[r2SCAN] Al2CaSe4 (space group I422): lowest optical phonon frequency at Γ (imaginary shown as negative) = 60.41 cm⁻¹, isotropic average of the lattice thermal conductivity tensor at room temperature = 1.741 W m⁻¹ K⁻¹, lattice thermal conductivity perpendicular to the c axis at room temperature = 0.921 W m⁻¹ K⁻¹, c-axis phonon thermal conductivity κph at room temperature = 3.381 W m⁻¹ K⁻¹, mean κ_lat of the monoisotopic crystal at room temperature = 1.765 W m⁻¹ K⁻¹